- tetragonal Sr<sub>2</sub>ZrO<sub>2</sub>Te<sub>2</sub> (I4/mmm, #139): r2SCAN onset of strong absorption (10 per μm) 2.062 eV, reflectance at 589 nm 26.95 %, refractive index at 589 nm 3.068, extinction coefficient at 589 nm 0.500, refractive index at 193 nm 2.139, extinction coefficient at 193 nm 2.146
- tetragonal La<sub>2</sub>NBi (P4/nmm, #129): r2SCAN formation energy -1.53 eV per atom
- tetragonal Au<sub>2</sub>WS<sub>4</sub> (I-42m, #121): r2SCAN+rVV10 (remark: without LO-TO splitting) highest zone-center phonon frequency 438 cm⁻¹
- Ta2Co9Ni (P4/mmm): LDA density of states within about 0.4 eV of the Fermi level 1.245 states/eV per atom, spin polarisation near the Fermi level -28.26 %, largest spin moment on one atom 1.501 μB
- Hf2TiSiO8 (Cmm2), -1% biaxial strain in the (001) plane: PBEsol volume 10.5 Å³ per atom
- hexagonal La<sub>3</sub>RhCd<sub>3</sub>Sn<sub>2</sub> (P-62m, #189), lattice fixed to that of La<sub>3</sub>RhIn<sub>3</sub>Sn<sub>2</sub>: PBEsol density of states within about 0.2 eV of the Fermi level 0.639 states/eV per atom
- Fe3GeO4 (I-42m): HSEsol (remark: not the ground state) largest spin moment on one atom 3.754 μB
- cubic MoCo<sub>4</sub>Pt (F-43m, #216): LDA net magnetic moment 0.41 μB per atom